DFT results

Q: What does RPBE ΔSCF on r²SCAN+rVV10 geometries give for an S atom (bonded to C, and to Si and Ti of the surface) of intact adsorbed COS on pristine (001) facet of C54-type TiSi$_2$ (0.64 nm⁻² coverage) (remark: not checked against measurements; the thin slab distorts; the surface is metastable, as it has a lower form; partly dissociated, with a bond stretched by over 18%)?
A: The BE(S 2p3/2) + Φ(adsorbate-free surface) − BE(S 2p3/2, S bonded to C in COS gas) is -4.67 eV.

Q: What does HSE06 hybrid DFT give for the C$_{O}$–Y$_{Zr}$ pair in monoclinic zirconium(IV) oxide [No. 14] (charge +2, spin 1/2, on the O site with 3 Zr at a mean 2.09 Å, about C1 symmetry, nucleus: Zr with 6 O at 2.07 to 2.24 Å and 1 C at 2.31 Å, 2.31 Å from the atom with the most spin) (remark: the isotropic part is numerically unsure by about 3 MHz; the isotropic part lacks core polarization)?
A: The ⁹¹Zr principal hyperfine coupling constant of smallest magnitude is 3.16 MHz, the ⁹¹Zr principal hyperfine coupling constant of intermediate magnitude is -6.06 MHz and the ⁹¹Zr hyperfine interaction tensor eigenvalue of greatest magnitude is -38.8 MHz.

Task: estimate the r2SCAN meta-GGA result for the As$_{Si}$–Cl$_{i}$ pair in diamond cubic elemental silicon (total magnetic moment 1 μB for q = +1 and 0 μB for q = 0, metastable configuration at q = +1) (remark: it has rearranged away from the named sites; one charge is never the lowest (negative U); one charge would lose its carrier to a band; such values missed their lab check).
Answer: effective phonon frequency ħΩ for charge state +1 in the +1/0 configuration coordinate diagram 15 meV, lattice relaxation energy in charge state 0, starting from the relaxed structure of charge state +1 0.27 eV, HR factor, q = 0, starting at the q = +1 geometry 16, effective phonon frequency ħΩ for charge state 0 in the +1/0 configuration coordinate diagram 16 meV and PL band width W(0 K) for electron capture by the +1 state 0.14 eV

Q: What does GGA-PBEsol give for the substitutionally Ta-doped Σ5 (310)[001] symmetric tilt GB in fcc Cu (0 K tensile test normal to the GB at fixed cross section, one Ta solute per 0.20 nm² of GB, bicrystal model with 40 sites, 3.6 Å smallest width and 12 Å GB spacing, elongation relative to the clean bicrystal, tension positive) (remark: not fully relaxed)?
A: The normal stress at 24.75% strain is 16.4 GPa, the normal stress at 25.5% strain is 16.6 GPa and the normal stress at 27% strain is 15.3 GPa.